DFT results

At the r²SCAN level, PbNa [P4/mmm] shows a frequency of the lowest Γ-point optical mode (negative values denote imaginary frequencies) of 102.8 cm⁻¹.